Simulation summary

Calculations on C on O's site next to N on O's site in alpha-quartz SiO2 [P3221] (charge 0, C1 symmetry, atom: the defect's C, with 1 N and 2 Si as neighbours) with r2SCAN meta-GGA yield a single-atom (Einstein) wavenumber (stiffest axis, with all other atoms held) of 918 cm-1, a single-atom (Einstein) wavenumber (middle axis, with all other atoms held) of 813 cm-1 and a single-atom (Einstein) wavenumber (softest axis, with all other atoms held) of 424 cm-1.
Calculations on an intermediate of the gas-phase ligand exchange WH2Cp2 + AlCl3 → WH2CpCl + AlCpCl2 (singlet, with both the old and the new bonds) with PW6B95-D3(BJ)//ωB97X-D3(BJ) (remark: not checked against measurements) yield an enthalpy at 298 K relative to the separated reactants of 19.7 kJ/mol.
With r2SCAN+rVV10, we obtain for IL-type (ilmenite) PbHfO3 (stress-free) (remark: not checked against measurements; the ilmenite-type cell's phonons weren't tested) an energy relative to the perovskite phase of 329.1 meV per formula unit.
With LDA on r2SCAN+rVV10 geometries, we obtain for a Pca2_1 Hf0.5Zr0.5O2 (101) slab in vacuum (8 cation layers) (polar axis c, Hf and Zr in alternate planes, with 4 H2O taken up on each face and 1 × (H⁺ taken off on the positive face and H⁺ added on the negative face) per 37 Å² cell) (remark: not checked against measurements; some molecules are loosely bound and turn easily; sensitive to the arrangement of H) a vacuum level at the polarization's positive face minus that at its negative face of 1.24 eV.
With r2SCAN on r2SCAN+rVV10 geometries, we obtain for a free-standing HfO2 slab (parent phase: tetragonal P42/nmc, orientation: (112), cation layers: 8) (indexed on a 3.6 × 3.6 × 5.2 Å cell, with 2 H2O taken up on each face per 36 Å² cell) (remark: the same calculation in r2SCAN+rVV10 missed its lab check; it may have no barrier to the lower form; only metastable) a surface energy (mean of both faces, relative to the crystal and free H2O at 0 K) of 0.24 J/m2 and an energy change from the bare film (per H2O taken up, negative if favorable) of -1.807 eV.
With CCSD(T)//ωB97X-D3(BJ), we obtain for the gas-phase ligand exchange Al(CH3)2Cl + AlCl3 → Al(CH3)Cl2 + Al(CH3)Cl2 (remark: not checked against measurements) a reaction enthalpy at 298 K of -17.2 kJ/mol.
Calculations on hexagonal VSi2 (10-10) [P6_222, #180] (outer planes as cut: Si/Si2/V/Si2 at depths of 0.0/0.6/1.3/1.9 Å) with r2SCAN+rVV10//rev-vdW-DF2 (remark: not checked against measurements) yield a surface energy (at mid-range chemical potentials) of 2.63 J/m2.
With harmonic transition-state theory on r2SCAN+rVV10//rev-vdW-DF2, we obtain for the reaction CH2NH* → CH2N* + H* on Ru(10-11) (remark: the same calculation in rev-vdW-DF2 missed its lab check on barriers) a log10 of the forward rate constant in s⁻¹ (200 °C) of 2.9, a log10 of the forward rate constant in s⁻¹ (300 °C) of 4.8, a log10 of the forward rate constant in s⁻¹ (400 °C) of 6.1, a log10 of the backward rate constant in s⁻¹ (300 °C, per site at unit coverages) of 0.9 and a log10 of the reaction probability per collision from the gas (300 °C) of 0.0.